Cs2VF5 (space group P4/mmm)
functional: r²SCANh
calculated Eg^dir: 2.86 eV
calculated density: 3.94 g/cc
energy relative to competing phases: -26 meV atom⁻¹

NiAs-type RhBi
functional: r²SCAN
magnetic moment per atom: 0.00 μ_B/atom

MgRh2P (space group Pnma), (011) surface
functional: r²SCAN
work function φ: 4.17 eV

ScFe₃B₂ (space group #191)
functional: r²SCAN
bulk modulus B: 197 GPa